crystal, symmetry, case, method, remark, result
CaAu6Zn2, P6/mmm, -, r2SCAN, -, modulus of the gold nuclear quadrupole coupling e²Qq/h 302 MHz; highest pure quadrupole resonance frequency of gold 152 MHz
hexagonal GaV4N2S, "P-6m2, hexagonal", -, r2SCAN + SOC, -, MCA constant -0.016 MJ/m³; magnetocrystalline anisotropy (MCA) -0.0023 meV per magnetic atom
BaIrCuGa, R3m, -, r2SCAN, -, main component Vzz of the EFG tensor at Ir 28.6 ×10²¹ V/m²; EFG asymmetry (Ir) 0.00
tetragonal intermetallic Y2AuZn3Ga4, "P-4m2, tetragonal", -, r2SCAN, -, main component Vzz of the EFG tensor at Au -10.2 ×10²¹ V/m²; EFG asymmetry (Au) 0.00; modulus of the gold nuclear quadrupole coupling e²Qq/h 135 MHz; highest pure quadrupole resonance frequency of gold 67.4 MHz
tetragonal intermetallic SrPdZnGa2, "I-4m2, tetragonal", -, r2SCAN, "metallic, and in good metals electrons carry most of the heat", "ratio of bulk to shear moduli (K/G) 3.98; longitudinal wave speed cL 3.73 km s⁻¹; speed of sound (transverse waves) 1.62 km s⁻¹; mean sound velocity vm 1.83 km s⁻¹; Debye temperature (ΘD) 200 K; κph,min 0.52 W m-1 K-1"
tetragonal copper magnesium tin telluride (Cu2MgSnTe4), "I-4, tetragonal", Sn-on-Mg antisite defect, HSE06, further charges may be stable, transition level ε(2+/+) measured from the VBM 0.34 eV; transition level ε(2+/+) measured down from the CBM 0.38 eV; transition level ε(+/0) measured from the VBM 0.63 eV; donor ionization energy (+/0) 0.08 eV
rhombohedral SrCa2(PO4)2, "R-3m, rhombohedral", electrons in the conduction band, HSE06 + SOC, -, maximum power factor divided by relaxation time at room temperature 14 ×10¹⁰ W/(m K² s); maximum power factor divided by relaxation time at 600 K 33 ×10¹⁰ W/(m K² s); maximum power factor divided by relaxation time at 900 K 54 ×10¹⁰ W/(m K² s)
Y5Ru2O12, C2/m, -, r2SCAN, -, shortest Ru–O distance 1.93 Å; shortest Y–O distance 2.25 Å
stannite Cu2ZnGeS4, I-42m, Zn on Ge's site, HSE06, further charges may be stable, transition level ε(−/2−) measured from the VBM 0.64 eV; transition level ε(−/2−) measured down from the CBM 1.00 eV
CrNi6Rh2, C2/m, -, r2SCAN + SOC, -, MCA constant 0.22 MJ/m³; magnetocrystalline anisotropy (MCA) 0.020 meV per magnetic atom; anisotropy field 1.9 T
trigonal intermetallic CaTiPt2Ga2, "P-3m1, trigonal", -, r2SCAN, -, main component Vzz of the EFG tensor at Pt 31.3 ×10²¹ V/m²; EFG asymmetry (Pt) 0.00
rhombohedral intermetallic Sc4Co2Ni, "R-3m, rhombohedral", -, r2SCAN, "The state that began with all its spins parallel has lost its moments, and lies 11 meV per spin above this order in r2SCAN, which is far less than parallel spins do in the model. So its spins don't follow the model, and none of these values can be relied on", mean spins by Hirshfeld partitioning (Co) 0.70 μB
tetragonal barium bismuth oxide (Ba4Bi2O), "I4mm, tetragonal", "O-site F, at the chemical potential limit most favorable to the defect", r2SCAN+rVV10 with HSE06 band edges, -, "defect formation energy ΔHD,q (q = +1, EF = EV) -1.07 eV; defect formation energy ΔHD,q (q = 0, EF = EV) 0.00 eV"
ScxCr1−xN (x = 0.75), "Fm-3m, cubic", randomly substituted solid solution, r2SCAN, -, net spin magnetic moment per atom 0.00 Bohr magnetons per atom; unit-cell volume increase over the Vegard value 0.1 %
orthorhombic titanium iridium oxide (TiIrO4), "Cmmm, orthorhombic", 193Ir Mössbauer spectrum, r2SCAN, -, Ir quadrupole splitting -3.54 mm/s; main component Vzz of the EFG tensor at Ir -21.9 ×10²¹ V/m²; EFG asymmetry (Ir) 0.54
monoclinic intermetallic Nb2Mn3Ru, "C2, monoclinic", -, r2SCAN, -, shortest Mn–Mn distance 2.43 Å; shortest Mn–Ru distance 2.51 Å; shortest Nb–Ru distance 2.83 Å
tetragonal rubidium mercury tin telluride (Rb2HgSnTe4), "I-42m, tetragonal", -, r2SCAN+rVV10, -, "rms vibrational amplitude of rubidium in the c direction at 298 K 0.141 Å; u_rms,⊥c(Rb, 298 K) 0.161 Å; rms vibrational amplitude of mercury in the c direction at 298 K 0.123 Å; u_rms,⊥c(Hg, 298 K) 0.196 Å; rms vibrational amplitude of tin in the c direction at 298 K 0.115 Å; u_rms,⊥c(Sn, 298 K) 0.132 Å"
Y4O4S3, Amm2, holes, HSE06 + SOC, -, (S²σ/τ)_max at room temperature subject to abs(S) ≥ 100 μV/K 6.6 ×10¹⁰ W/(m K² s)
Sr3BiN(110)/ZrSe3(001), -, -, r2SCAN+rVV10, -, interface dipole potential -3.02 eV
hexagonal intermetallic Hf2Cr3Ir, "P63/mmc, hexagonal", -, r2SCAN, -, main component Vzz of the EFG tensor at Ir -12.5 ×10²¹ V/m²; EFG asymmetry (Ir) 0.36; modulus of the iridium nuclear quadrupole coupling e²Qq/h 246 MHz; highest pure quadrupole resonance frequency of iridium 126 MHz
PdSn4–AlP(001) interface, -, -, r2SCAN with HSE06 band edges, this method failed its lab check, φBn 0.53 eV; φBp 1.72 eV
Zr2Fe3Rh, P63/mmc, -, r2SCAN + SOC, -, orbital magnetic moment of zirconium with spins along c -0.006 Bohr magnetons; orbital magnetic moment of iron with spins along c 0.053 Bohr magnetons; Zr orbital magnetic moment (spin quantization axis along a) -0.005 Bohr magnetons; Fe orbital magnetic moment (spin quantization axis along a) 0.053 Bohr magnetons
tetragonal intermetallic Fe3Pd4Cu, "P4/mmm, tetragonal", -, r2SCAN + SOC, -, MCA constant 0.067 MJ/m³; magnetocrystalline anisotropy (MCA) 0.015 meV per magnetic atom
MgSnO3, R3c, "Sb on Sn's site, in the growth that favours it most", r2SCAN with HSE06 band edges, further charges may be stable, defect formation energy with EF halfway between the VBM and CBM -0.97 eV